Computed values

Formula; Symmetry; System; Theory; Remark; Result
TaMo; P4mm; (110) surface, 6.8 Å film; r2SCAN+SOC; -; density of states within about 0.2 eV of the Fermi level 1.074 states/eV per atom
ScTeSe4; C2/m; sheet, 1 layer; HSE12s+SOC; -; work function 6.20 eV
Pd4Au2Ag; P1, #1; v_Au (q = 0) (next to 3 Ag, 1 Au and 8 Pd), calculated in a cell of 28 atoms; HSE06; -; density of states within about 0.4 eV of the Fermi level 0.678 states/eV per atom
MgLa3Al2; P4/mmm, #123; Zn_Al, 1 of 8 replaced; r2SCAN; -; "lattice constant a 3.813 Å; lattice constant c 11.92 Å; mean distance from the doped site to its 8 nearest neighbours 3.260 Å; change in volume per atom -0.393 %"
Zr2Mo3Ge4; P2_1/c, #14; -; r2SCAN+SOC; -; density of states within about 0.4 eV of the Fermi level 0.612 states/eV per atom
Nb2RhAl3; P6_3/mmc, #194; -; PBEsol; -; "elastic constant C44 104.0 GPa; Poisson's ratio (Hill average) 0.259; longitudinal speed of sound in a polycrystal 6.772 km/s; transverse speed of sound in a polycrystal 3.865 km/s; elastic Debye temperature 516.1 K"
Rh4P4Se3S; R3; -; mBJ; -; "onset of strong absorption (10 per μm) 2.059 eV; reflectance at 589 nm 49.24 %; refractive index at 589 nm 5.626; extinction coefficient at 589 nm 0.654; refractive index at 193 nm 1.641; extinction coefficient at 193 nm 2.279"
CoPTe; P2_13, #198; (001) surface, thickness t = 5.8 Å; WC; -; ionization potential 4.72 eV
Ti2TaMoCo8; Pmm2; Hf substituting for Ti (next to 12 Co, 2 Ta and 2 Ti), 1 in 4; r2SCAN+rVV10; doubtful; "density of states within about 0.4 eV of the Fermi level 0.997 states/eV per atom; spin polarisation near the Fermi level -21.66 %; net spin moment of the cell 23.38 μB; largest spin moment on one atom 1.609 μB"
Ti2MnSe6; C2/m, #12; -; r2SCAN+rVV10; -; net moment 0.34 μB per atom
ordered MgIn0.75Ga0.25; P4/mmm, #123; (110) surface, thickness t = 6.8 Å; HSE06; doubtful: it includes the strain energy of another functional's geometry; surface energy 0.65 J/m²
EuCuOSe; P4/nmm, #129; (100) surface, thickness t = 3.9 Å; HSE06; -; "density of states within about 0.2 eV of the Fermi level 0.365 states/eV per atom; spin polarisation near the Fermi level 74.22 %; largest spin moment on one atom 6.118 μB"
TiNi3Al4; I4/mmm; -; SevenNet-0 (machine-learned potential); -; "shear modulus (Hill average) 42.31 GPa; Young's modulus (Hill average) 116.2 GPa; elastic constant C11 231.8 GPa; elastic constant C12 123.9 GPa; elastic constant C13 135.6 GPa; elastic constant C33 157.7 GPa"
ZrFeCo4; F-43m, #216; -; PBEsol; doubtful: the average over energy may be far from the value at the Fermi level itself, and can even change the other way; "density of states within about 0.4 eV of the Fermi level 1.212 states/eV per atom; spin polarisation near the Fermi level -61.64 %"
CaZrFe4Si4; P4/mmm; neutral Zr-on-Fe antisite, 40-atom cell, from the pure elements; SevenNet-l3i5 (machine-learned potential); -; defect formation energy 1.59 eV
Ta5W4Pd; P4/mmm, #123; -; SG4; doubtful: it includes the strain energy of another functional's geometry; energy of formation -0.10 eV per atom